Computed values

Within r2SCAN meta-GGA, Rh9La3GeB2 in P-3m1 is found to have a nearest neighbours (Rh–B) of 2.09 Å, a nearest neighbours (Rh–Ge) of 2.38 Å and a nearest neighbours (La–Rh) of 3.05 Å.